Calculated properties

a near-interface V_Al in a pseudomorphic Al0.25Ga0.75N/GaN(0001) heterostructure (d = 3.5 Å into Al0.25Ga0.75N from interface 2, (000-1) N-face of GaN abutting Al0.25Ga0.75N, NN: 4 N) was studied in HSE06 (remark: one site in one model; this method missed its lab check), where its vertical level above valence band of GaN (charge -1 to -2) equals 2.35 eV, its relaxation energy after the vertical transition (charge -1 to -2) equals 0.59 eV, its vertical level above valence band of GaN (charge -2 to -1) equals 1.25 eV, its relaxation energy after the vertical transition (charge -2 to -1) equals 0.51 eV and its mass-weighted displacement ΔQ between the charge states (-1/-2) equals 1.7 amu^½ Å.